Computed values

Compound, Space group, Case, Method, Remark, Result
RhSi (rhodium silicide), Pnma, "Y dissolved, element-rich limits at μi = μi(pure element) or where a vacancy formation energy reaches zero, other compounds neglected", RPBE on r²SCAN geometries, the same calculation in r2SCAN missed its lab check; may not be converged with the cell's size; this route is in doubt, "equilibrium Ea for Rh-vacancy-assisted diffusion from the ground-state site, Rh-rich 5.74 eV; equilibrium activation energy Q for diffusion via Rh vacancies in the Si-rich limit, measured from its lowest-energy site 1.96 eV"
RhAl (rhodium aluminide), Pm-3m, "Ir dissolved, element-rich limits at μi = μi(pure element) or where a vacancy formation energy reaches zero, other compounds neglected", RPBE on r²SCAN geometries, the same calculation in r2SCAN missed its lab check, "equilibrium Ea for Rh-vacancy-assisted diffusion from the ground-state site, Rh-rich 5.36 eV; equilibrium activation energy Q for diffusion via Rh vacancies in the Al-rich limit, measured from its lowest-energy site 3.77 eV"